DFT results

Within DFT (LDA), Cu2ZnSnS4 (I-42m) (remark: doubtful) is found to have a theoretical largest energy gap near the Fermi level of 0.209 eV.
The (110) surface plane of tetragonal RuIr2NiAl4 (P4mm, no. 99) (t_film = 10.5 Å) was studied in r2SCAN+rVV10, where its work function equals 5.0 eV.
Within PBEsol+DMFT, orthorhombic CuFeCoSn2 (Pmma, no. 51) is found to have a long-time d-shell moment in the paramagnet (maximum over sites) of 0.907 Bohr magnetons, a maximum instantaneous local moment of a d shell of 1.911 Bohr magnetons and a quasiparticle mass enhancement of 1.948.
Within DFT (PBEsol), the (110) surface plane of wolframite-type ferrous molybdate (P2/c, no. 13) (t_film = 3.6 Å) is found to have a theoretical band-gap energy of 0.0 eV.
Ga substituting for B in a sheet of AgBSe2 (site fraction 1/8) was studied in r2SCAN+D3(BJ) (remark: doubtful), where its IP equals 5.7 eV.
The (110) surface plane of cubic CsKSiH6 (F-43m, no. 216) (t_film = 8.6 Å) was studied in DFT (PBEsol), where its surface energy equals 0.2 J m⁻².
Within v2-sregTM, a (10-11) surface slab of IrPd2Sn4 (~11 Å thick, indexed on the ordered crystal's axes, outermost Sn replaced by Pb) is found to have a work function of 4.0 eV.
rhombohedral Na4AgCl5 (R-3m, no. 166) was studied in PET-MAD-S 1.6 (machine-learned potential), where its V/N equals 22 Å^3/atom.
Within DFT (PBEsol), the (001) surface of Mn3Co2 (C2/c) (8.7 Å film) (remark: doubtful) is found to have a D(E) averaged from about 0.2 eV below to about 0.2 eV above E_F of 1.345 states/eV per atom, a spin polarisation in the vicinity of the Fermi level of -5.41 % and a maximum spin magnetic moment on a single atom of 3.190 Bohr magnetons.
Within PET-OMat-S (machine-learned potential), the (010) surface plane of monoclinic In3AlN3P (Cm, no. 8) (t_film = 10.7 Å) is found to have a surface energy of 0.9 J m⁻².
tetragonal Sr2FeO3Br (P4/nmm, no. 129) was studied in DFT (LDA) (remark: doubtful: differences from other cells or methods may come from unequal k-meshes, smearings or other settings), where its spin polarisation in the vicinity of the Fermi level equals -72.86 %.
The (010) surface plane of orthorhombic BaAu2GeTe4 (I222, no. 23) (t_film = 11.9 Å) was studied in optPBE-vdW, where its E_vac − E_CBM equals 4.7 eV.
Within r2SCAN+rVV10, Cu substituting for Ag in orthorhombic Cs4Au3Ag (Pmm2, no. 25) (site fraction 1/4) is found to have a theoretical ε(lowest unoccupied) − ε(highest occupied) of 0.000 eV.
The (110) surface plane of tetragonal Sc3BiTe2 (I4/mmm, no. 139) (t_film = 11.7 Å) was studied in HSE03, where its D(E) averaged from about 0.2 eV below to about 0.2 eV above E_F equals 0.555 states/eV per atom.
Within DFT (r2SCAN), N substituting for O in a sheet of tellurium(VI) oxide (site fraction 1/24) is found to have an IP of 9.0 eV.
The (100) surface plane of tetragonal YNbAsO (P4/nmm, no. 129) (t_film = 5.9 Å) was studied in HISS, where its theoretical band-gap energy equals 0.0 eV.
Ge substituting for As (site 1 of 3) in In2Al4As3Sb3 (P3m1) (1 in 9) was studied in hybrid DFT (HSE06), where its theoretical largest energy gap near the Fermi level equals 0.988 eV and its theoretical ε(lowest unoccupied) − ε(highest occupied) equals 0.000 eV.
A neutral Hf monovacancy (site 3 of 4) in monoclinic Hf4SnSe9Te (Cm, no. 8) (30-atom supercell, elemental reference states) was studied in r2SCAN+D3(BJ) (remark: doubtful: the cell, or its vacuum, may be too small for this result), where its defect formation enthalpy ΔH_f equals 6.6 eV.
Within DD-r2SCANH, a neutral O vacancy (next to 3 V) in SrV2O5 (P21/m) (32-atom cell) is found to have a theoretical largest energy gap near the Fermi level of 2.263 eV, a theoretical ε(lowest unoccupied) − ε(highest occupied) of 2.263 eV, a total spin moment per cell of 0.000 Bohr magnetons and a maximum spin magnetic moment on a single atom of 0.801 Bohr magnetons.
Within hybrid DFT (HSE06), Sn substituting for In (site 2 of 4) in In4AlPSb4 (Cm) (1 in 12) is found to have a substitution energy E_sub of 1.2 eV.
Within rVV10, Mn substituting for Hg in montroydite (mercury monoxide) (site fraction 1/16) (remark: doubtful: the moment doesn't fit the electron count, so bands are partly filled on this k-mesh) is found to have a total spin moment per cell of 3.963 Bohr magnetons and a maximum spin magnetic moment on a single atom of 3.133 Bohr magnetons.
Within DFT (PBEsol), the (110) surface of Hf4MoPd3 (P4/mmm) (9.2 Å film) is found to have a work function of 4.1 eV.
Within hybrid DFT (HSE06), neutral P in an interstitial position in orthorhombic ZrNiSi (Pnma, no. 62) (24-atom supercell, elemental reference states) (remark: doubtful: it includes the strain energy of another functional's geometry) is found to have a defect formation enthalpy ΔH_f of 1.2 eV.
The (110) surface of NiAlGe (F-43m) (7.9 Å film) was studied in HSEsol, where its work function equals 4.9 eV.
Vanadium substituting for Zr in monoclinic ZrGe2N4 (Cc, no. 9) (site fraction 1/4) was studied in hybrid DFT (HSE06), where its lattice parameter a equals 6.410 Å, its b-axis lattice constant equals 9.895 Å, its lattice parameter c equals 5.843 Å, its average of the 6 shortest interatomic distances from the doping site equals 2.193 Å and its relative variation of the volume per atom equals -1.693 %.
Within DFT (PBEsol), orthorhombic Y3Au3Ag3InGa2 (Imm2, no. 44) is found to have a theoretical band-gap energy of 0.0 eV.
Within DFT (r2SCAN), tetragonal LiCuAg2ZrSe4 (P-42m, no. 111) is found to have a ΔH_f of -0.8 eV per atom.
Within r2SCAN+rVV10, I substituting for Te (site 3 of 7) in W3MoSeTe7 (P3m1) (1 in 21) is found to have a lattice parameter a of 3.513 Å, a lattice parameter c of 28.09 Å, an average of the 3 shortest interatomic distances from the doping site of 2.768 Å and a relative variation of the volume per atom of 0.028 %.
Within vdW-DF-cx, a two-dimensional structure of hexagonal ordered In0.5Ga0.5S (P63mc, no. 186) (3L) (remark: doubtful) is found to have an E_vac − E_CBM of 5.0 eV.
A neutral Sn antisite on the In site in monoclinic Ag5InSn (C2/c, no. 15) (28-atom supercell, elemental reference states) was studied in MACE-MPA-0 (machine-learned potential), where its defect formation enthalpy ΔH_f equals 0.1 eV.
A neutral Ti antisite on the Te site (site 2 of 4) in trigonal Hf3TiSe4Te4 (P3m1, no. 156) (36-atom supercell, elemental reference states) was studied in r2SCAN+D3(BJ), where its defect formation enthalpy ΔH_f equals 3.3 eV.
PdRh4Pt3Ag4 (Cm) was studied in MACE-MPA-0 (machine-learned potential), where its transverse elastic wave velocity in the polycrystal equals 2.109 km s⁻¹ and its Debye temperature from elastic constants equals 281.1 K.